Simulation summary

| Compound | Symmetry | System | Functional | Average strain perpendicular to the loading direction [%] |
|---|---|---|---|---|
| rhombohedral CoPdSi4 | R-3m | -3% uniaxial deformation along [0001] | r²SCAN | 1.187 |
| tetragonal HfZr2N3 | I4/mmm | -1.6% uniaxial deformation along [001] | GGA-PBEsol | 0.271 |